First-principles data

Crystal & Symmetry & System & Functional & Result \\
\hline
Mn2Ga2AlIn & Pmm2 & Pmm2 order with 100% unlike pairs & PBEsol & density of states N(E) averaged over approximately E$_{F}$ ± 0.4 eV 0.573 states/eV per atom; spin polarization near the Fermi level -8.58 %; highest spin magnetic moment among all atomic sites 1.610 Bohr magnetons; energy relative to the ordered Amm2 structure 1.337 meV/atom \\
VSe2 & P63mc & on the lattice of TaSe2 & HSE06+D3(BJ) & density of states N(E) averaged over approximately E$_{F}$ ± 0.4 eV 0.127 states/eV per atom; spin polarization near the Fermi level 48.11 %; highest spin magnetic moment among all atomic sites 1.388 Bohr magnetons \\
Ni5Sn & R32 & spins ferromagnetic & r²SCAN & density of states N(E) averaged over approximately E$_{F}$ ± 0.4 eV 1.139 states/eV per atom; spin polarization near the Fermi level -46.75 %; highest spin magnetic moment among all atomic sites 0.478 Bohr magnetons \\
YSe$_{5}$ & No. 63 & - & HSE06+D3(BJ) & density of states N(E) averaged over approximately E$_{F}$ ± 0.4 eV 0.340 states/eV per atom \\